First-principles data

* CH3CHCH2N(CH3)CH3–NiSi(010) adsorption system (nickel/silicon surface termination, Miller indices in the b < a < c setting): rev-vdW-DF2 minimum adsorbate–surface C–Si distance 1.94 angstrom, minimum adsorbate–surface N–Si distance 2.05 angstrom, maximum C–C bond distance in the adsorbate 1.54 angstrom, maximum C-N bond length within the adsorbate 1.50 angstrom
* CH2C(CH2)NH2/NiSi2(111) (Si-terminated, Si precoverage 15.6 nm⁻²), supercell area of 1.15 nm²: rev-vdW-DF2 (remark: the surface itself rearranges; the layer rearranges into a lower form than its reference) minimum adsorbate–surface C–Si distance 2.01 angstrom, C–C bond length in the adsorbate 1.47 angstrom, r(C–N) within the adsorbate 1.33 angstrom
* CH3 adsorbed on the Si-terminated NbSi2(10-12) surface pre-covered by 9.1 Cl nm⁻², supercell area of 1.53 nm²: rev-vdW-DF2 (remark: the surface itself rearranges; the layer rearranges into a higher form than its reference, and a lower one may exist; the layer has a lower arrangement that the search missed; the search may have missed a lower arrangement of the layer; may include a further rebuilding of the surface) minimum adsorbate–surface C–Si distance 1.87 angstrom, maximum C-H bond length within the adsorbate 1.10 angstrom